DFT results

r²SCAN ΔSCF on r²SCAN+rVV10 geometries gives a C atom (bonded to 2 H, C and Al; C-C 1.54 Å, C-Al 2.00 Å; one of 2 alike) of intact adsorbed Al(iBu)3 on hydroxylated α-cristobalite SiO<sub>2</sub>(101) (single silanols, 4.9 OH/nm²) (θ = 0.61 nm⁻²) (remark: its lab check passed, but had no case like this) a core-level C 1s binding energy (from the vacuum level of the adsorbate-free surface, calibrated to one measured line) of 288.32 eV.
r²SCAN ΔSCF on r²SCAN+rVV10 geometries gives a C atom (bonded to O and W, and to 2 Ru of the surface) of intact adsorbed W(CO)6 on bare (0001)-oriented ruthenium surface (θ = 0.99 nm⁻²) (remark: its lab check passed, but had no case like this; at best metastable, as a reacted form is lower) a core-level C 1s binding energy (from the Fermi level, calibrated to one measured line) of 285.40 eV.